r2SCAN run on VFe5Ni6 (C2/m) finished: plasma frequency ωp = 4.22 eV, Fermi-surface rms average of vF = 3.77 ×10⁵ m/s, bulk resistivity × electron mean free path = 11.7 ×10⁻¹⁶ Ω m², smallest principal plasma frequency = 3.84 eV, maximum plasma frequency = 4.43 eV, electrical resistivity times electron mean free path (ρ·λ) for transport along the best axis = 10.3 ×10⁻¹⁶ Ω m²